Computed values

Calculations on V_Pd^× in tetragonal WPd2 intermetallic in I4/mmm (palladium-rich, 27 atoms/cell) with PBEsol yield an E_f of 2.43 eV.
With r2SCAN, we obtain for Y_i^× in trigonal YIrZn intermetallic in P31m (27-atom host supercell, chemical potentials taken from the elemental phases) (remark: doubtful: a label or description may not fit the structure that was computed) an E_f of 2.36 eV.
Calculations on Al_Nb^× in hexagonal Nb2NiAl3 intermetallic in P63/mmc (36-atom host supercell, chemical potentials taken from the elemental phases) with BEEF-vdW (remark: doubtful: it includes the strain energy of another functional's geometry) yield an E_f of 1.45 eV.
With PBEsol, we obtain for V_Ag^× (site 1 of 3) in rhombohedral CoAg3Al3 intermetallic in R3m (28-atom host supercell, chemical potentials taken from the elemental phases) (remark: doubtful: the cells may differ in a second way, such as a distortion that only some of them made, so their differences needn't come from the stated change) an E_f of 0.83 eV.
With PBEsol, we obtain for Se_S^× in orthorhombic Sr3SSe2 in Immm (30-atom host supercell, chemical potentials taken from the elemental phases) an E_f of 0.22 eV.
Calculations on a neutral Ge-on-As antisite in Fr2GeAs2 in C2/c (30-atom cell, from the pure elements) with HSE06 (remark: doubtful: it includes the strain energy of another functional's geometry) yield an E_f of 1.35 eV.
Calculations on N_i^× in tetragonal TaMnNi14 intermetallic in P4/mmm (32-atom host supercell, chemical potentials taken from the elemental phases) with r2SCAN (remark: doubtful: it includes the strain energy of another functional's geometry) yield an E_f of 0.80 eV.
Calculations on a neutral H interstitial in K2Zn3O4 in C2/c (36-atom cell, from the pure elements) with PBEsol yield an E_f of 0.92 eV.